Calculated properties

Compound  Symmetry  expt.  Method  Bulk modulus [GPa]
Ti₂AuAgAl₂  P6̄m2, no. 187  -  EAM (force field)  95
GaAl₅P₃As₃  Pmm2, no. 25  -  r2SCAN meta-GGA  83
LaAuNiZn  R3m, no. 160  -  GGA-PBEsol  91
Mg₆TlGaN  F4̄3m, no. 216  -  AM05  54
cubic diamond (C)  -  bulk modulus 443 GPa (diamond)  AFQMC  453
Ti4S7Te  R3m  -  GGA-PBEsol  51
Sr₂BaIn  P4mm, no. 99  -  SevenNet-0 (machine-learned potential)  18
galena (PbS)  -  bulk modulus 58.6 GPa (galena, single crystal, 298 K, adiabatic)  GGA-PBEsol  59